crystal; system; theory; remark; scatter (1σ) of the core-level Ga 2p binding-energy shift (over 14 sites where that is Ga) [eV]
amorphous InGaZnO4 cooled from the melt at 270 K/ps; "nearest metal to an H on metal at an O vacancy holding one H (charge -1; with two electrons trapped on metals)"; r2SCAN ΔSCF; "not checked against measurements; a learned potential made the glass; most sites may ionize in a larger cell; some sites aren't minima in HSE06; some sites include a lasting rearrangement of the glass; most sites are probably less stable than at charge +1"; 0.22